Task: estimate the B2GP-PLYP-D3(BJ)//ωB97X-D3(BJ) result for the gas-phase dissociative electron attachment e⁻ + InCl2(NMe2) → InCl2⁻ + NMe2 (remark: not checked against measurements).
Answer: thermochemical threshold at 0 K -0.94 eV

Q: What does PBE0-D3(BJ)//ωB97X-D3(BJ) give for the gas-phase dissociative ionization e⁻ + Si(iPr)F3 → SiF3 + iPr⁺ + 2 e⁻ (remark: not checked against measurements)?
A: The thermochemical threshold at 0 K is 11.18 eV.

Task: estimate the B2GP-PLYP-D3(BJ)//ωB97X-D3(BJ) result for the gas-phase dissociative electron attachment e⁻ + Cu(allyl)2 → Cu(allyl) + allyl⁻ (remark: not checked against measurements).
Answer: thermochemical threshold at 0 K 0.97 eV

Task: estimate the PBE0-D3(BJ)//ωB97X-D3(BJ) result for the gas-phase dissociative electron attachment e⁻ + MgCl(NHtBu) → Mg(NHtBu) + Cl⁻ (remark: not checked against measurements).
Answer: thermochemical threshold at 0 K 1.23 eV

Task: estimate the ωB97M-V//ωB97X-D3(BJ) result for the gas-phase dissociative electron attachment e⁻ + Mo(iPr)F5 → MoF5⁻ + iPr (remark: not checked against measurements).
Answer: thermochemical threshold at 0 K -2.37 eV

Q: What does ωB97M-V//ωB97X-D3(BJ) give for the gas-phase reaction e + NbO2 → NbO + O⁺ + 2e (remark: not checked against measurements)?
A: The thermochemical threshold at 0 K is 20.16 eV.

Task: estimate the ωB97M-V//ωB97X-D3(BJ) result for the reaction AuCl(PH3)(g) + e⁻ → AuCl(g) + PH3⁺(g) + 2e⁻ (remark: not checked against measurements).
Answer: thermochemical threshold at 0 K 12.11 eV

Q: What does B2GP-PLYP-D3(BJ)//ωB97X-D3(BJ) give for the gas-phase DEA reaction W(CF3)F5 + e⁻ → W(CF3)F4 + F⁻ (remark: not checked against measurements)?
A: The thermochemical threshold at 0 K is 1.06 eV.

Q: What does B2GP-PLYP-D3(BJ)//ωB97X-D3(BJ) give for the gas-phase DEA reaction GeF2Cl2 + e⁻ → GeF2Cl + Cl⁻ (remark: not checked against measurements)?
A: The thermochemical threshold at 0 K is 0.40 eV.

Task: estimate the PBE0-D3(BJ)//ωB97X-D3(BJ) result for the gas-phase dissociative ionization e⁻ + HfCp(OMe)2 → HfCp(OMe) + OCH3⁺ (rearranged) + 2 e⁻ (remark: not checked against measurements).
Answer: thermochemical threshold at 0 K 12.29 eV

Q: What does ωB97M-V//ωB97X-D3(BJ) give for the gas-phase dissociative electron attachment e⁻ + SnMe(OMe)2 → Sn(OMe)2 + CH3⁻ (remark: not checked against measurements)?
A: The thermochemical threshold at 0 K is 0.73 eV.

Q: What does PBE0-D3(BJ)//ωB97X-D3(BJ) give for the gas-phase dissociative electron attachment e⁻ + HfMe(NMe2)2 → HfMe(NMe2) + NMe2⁻ (remark: not checked against measurements; the spin-orbit correction may lower a closed shell slightly too much)?
A: The thermochemical threshold at 0 K is 3.51 eV.

Q: What does PBE0-D3(BJ)//ωB97X-D3(BJ) give for dissociative electron capture by gaseous TaF2Cl2 to give TaFCl2⁻ and atomic fluorine (remark: not checked against measurements)?
A: The thermochemical threshold at 0 K is 4.66 eV.

Task: estimate the CCSD(T)//ωB97X-D3(BJ) result for the gas-phase reaction e + SFCl → SCl + F⁺ + 2e (remark: not checked against measurements).
Answer: thermochemical threshold at 0 K 20.81 eV

Q: What does PBE0-D3(BJ)//ωB97X-D3(BJ) give for the gas-phase dissociative electron attachment e⁻ + triaz → (CH3)2CHNNNC(CH3)2 + H⁻ (parent molecule: the neutral radical of the 1,3-diisopropyltriazenido ligand) (remark: not checked against measurements)?
A: The thermochemical threshold at 0 K is 1.06 eV.

Task: estimate the PBE0-D3(BJ)//ωB97X-D3(BJ) result for the gas-phase DEA reaction SI2 + e⁻ → SI + I⁻ (remark: not checked against measurements).
Answer: thermochemical threshold at 0 K -1.36 eV

Q: What does PBE0-D3(BJ)//ωB97X-D3(BJ) give for the gas-phase dissociative ionization e⁻ + NiCl(NH2) → Ni(NH2)⁺ + Cl + 2 e⁻ (remark: not checked against measurements)?
A: The thermochemical threshold at 0 K is 11.78 eV.

Q: What does PBE0-D3(BJ)//ωB97X-D3(BJ) give for the gas-phase dissociative electron attachment e⁻ + InMe(nPr) → In(nPr)⁻ + CH3 (remark: not checked against measurements)?
A: The thermochemical threshold at 0 K is 0.89 eV.

Task: estimate the CCSD(T)//ωB97X-D3(BJ) result for the gas-phase ion-pair formation e⁻ + CF2=CH → CF2⁺ + CH⁻ + e⁻ (parent molecule: 2,2-difluorovinyl radical) (remark: not checked against measurements).
Answer: thermochemical threshold at 0 K 15.00 eV

Q: What does B2GP-PLYP-D3(BJ)//ωB97X-D3(BJ) give for dissociative electron capture by gaseous SnCl2(OH) to give SnCl(OH)⁻ and atomic chlorine (remark: not checked against measurements)?
A: The thermochemical threshold at 0 K is 0.65 eV.

Q: What does ωB97M-V//ωB97X-D3(BJ) give for the gas-phase dissociative ionization e⁻ + Zr(OEt)2 → Zr(OEt) + OEt⁺ (rearranged) + 2 e⁻ (remark: not checked against measurements; a ground state's spin is unsure; spin-contaminated)?
A: The thermochemical threshold at 0 K is 11.11 eV.

Task: estimate the PBE0-D3(BJ)//ωB97X-D3(BJ) result for the gas-phase dissociative ionization e⁻ + MoCp2(OH) → MoCp(OH)⁺ + Cp + 2 e⁻ (remark: not checked against measurements).
Answer: thermochemical threshold at 0 K 9.17 eV

Task: estimate the CCSD(T)//ωB97X-D3(BJ) result for the gas-phase dissociative ionization e⁻ + TaCl(NH2) → TaCl⁺ + NH2 + 2 e⁻ (remark: not checked against measurements; a ground state's spin is unsure).
Answer: thermochemical threshold at 0 K 12.11 eV

Q: What does CCSD(T)//ωB97X-D3(BJ) give for the gas-phase dissociative electron attachment e⁻ + V(NMe2) → V + NMe2⁻ (remark: not checked against measurements; a ground state's spin is unsure)?
A: The thermochemical threshold at 0 K is 2.47 eV.

Task: estimate the CCSD(T)//ωB97X-D3(BJ) result for the gas-phase dissociative electron attachment e⁻ + Ru(NMe2) → Ru⁻ + NMe2 (remark: not checked against measurements; an atom's spin-orbit lowering may be too small).
Answer: thermochemical threshold at 0 K 1.27 eV

Task: estimate the CCSD(T)//ωB97X-D3(BJ) result for the gas-phase dissociative ionization e⁻ + 1-C4H8 → CH3CHCHCH2⁺ + H + 2 e⁻ (parent molecule: 1-butene).
Answer: thermochemical threshold at 0 K 11.02 eV

Q: What does r2SCAN-D4//ωB97X-D3(BJ) give for the gas-phase dissociative electron attachment e⁻ + ZrCl(NMe2) → ZrCl⁻ + NMe2 (remark: not checked against measurements; a ground state's spin is unsure)?
A: The thermochemical threshold at 0 K is 2.93 eV.

Task: estimate the CCSD(T)//ωB97X-D3(BJ) result for gas-phase MoH(CO)2⁺ production via e⁻ + MoH(CO)3 → MoH(CO)2⁺ + CO + 2e⁻ (remark: not checked against measurements; a ground state's spin is unsure).
Answer: thermochemical threshold at 0 K 8.91 eV

Task: estimate the B2GP-PLYP-D3(BJ)//ωB97X-D3(BJ) result for the gas-phase dissociative electron attachment e⁻ + Hf(OMe)4(AsH3) → Hf(OMe)4⁻ + AsH3 (remark: not checked against measurements).
Answer: thermochemical threshold at 0 K 0.99 eV

Task: estimate the B2GP-PLYP-D3(BJ)//ωB97X-D3(BJ) result for the gas-phase dissociative ionization e⁻ + GaEtCl → GaCl + C2H5⁺ + 2 e⁻ (remark: not checked against measurements).
Answer: thermochemical threshold at 0 K 8.77 eV

Q: What does r2SCAN-D4//ωB97X-D3(BJ) give for the formation of the InCl(NH2)⁺/NH2⁻ ion pair in electron collisions with free InCl(NH2)2 molecules (remark: not checked against measurements)?
A: The thermochemical threshold at 0 K is 9.74 eV.

Q: What does PBE0-D3(BJ)//ωB97X-D3(BJ) give for the gas-phase ion-pair formation e⁻ + Ir(CO)(N2) → Ir(N2)⁻ + CO⁺ + e⁻ (remark: not checked against measurements; a ground state's spin is unsure)?
A: The thermochemical threshold at 0 K is 15.81 eV.